* 4H-SiC in P63mc, La on C's site, 4H polytype, hexagonal (h) C site, charge +2, 1 unpaired electron, La relaxed off the site, no free-carrier scattering, 1e20 defects/cm³: HSE06 (partly with r2SCAN force constants) + T-matrix and Boltzmann transport (remark: the same calculation in r2SCAN missed its lab check on dopants that give free carriers; the defect's scattering is probably a little low; leaves out scattering by the defect's spin or reorientation; from a small supercell, whose images affect the defect strongly) ⟨τ_ph-def⁻¹⟩ at 2 THz (IFC perturbation only) 0.44 ns⁻¹, ⟨τ_ph-def⁻¹⟩ at 3 THz (IFC perturbation only) 2.6 ns⁻¹, ⟨τ_ph-def⁻¹⟩ at 4 THz (IFC perturbation only) 11 ns⁻¹, ⟨τ_ph-def⁻¹⟩ at 6 THz (IFC perturbation only) 170 ns⁻¹, ⟨τ_ph-def⁻¹⟩ at 8 THz (IFC perturbation only) 230 ns⁻¹, ⟨τ_ph-def⁻¹⟩ at 12 THz (IFC perturbation only) 180 ns⁻¹
* zinc monoxide (ZnO), platinum on the zinc site, defect charge -1, spin moment 1 μ_B, off-site Pt configuration, n_def = 1×10²⁰ cm⁻³, scattering by free carriers excluded: HSE06 (partly with r2SCAN force constants) + T-matrix and Boltzmann transport (remark: the same calculation in r2SCAN missed its lab check on dopants that give free carriers; the defect's scattering is probably a little low; leaves out scattering by the defect's spin or reorientation) ⟨τ_ph-def⁻¹⟩ at 1.5 THz (IFC perturbation only) 19 ns⁻¹, ⟨τ_ph-def⁻¹⟩ at 2 THz (IFC perturbation only) 67 ns⁻¹, ⟨τ_ph-def⁻¹⟩ at 3 THz (IFC perturbation only) 76 ns⁻¹, ⟨τ_ph-def⁻¹⟩ at 4 THz (IFC perturbation only) 71 ns⁻¹